{"formula": "Cl2Sr2Te5", "sg": "Cmcm, No. 63", "xc": "rev-vdW-DF2", "density [g/cm³]": 5.32, "energy above competing phases [meV/atom]": 77, "states at Fermi level [per eV per atom]": 0.26}
{"formula": "Cu2Li2LuTe4", "sg": "C2/m, No. 12", "xc": "r²SCAN+D4, with independent particles", "film's extinction coefficient k at 248 nm": 1.84, "film's refractive index n at 248 nm": 2.65}